{"formula": "SrSeO3", "sg": "Pnma", "xc": "hybrid DFT (HSE06)", "lattice constant a [Å]": 12.62, "lattice constant b [Å]": 5.512, "lattice constant c [Å]": 4.460, "density [g/cm³]": 4.592, "mean distance to the nearest neighbour [Å]": 1.881, "shortest distance between two atoms [Å]": 1.685}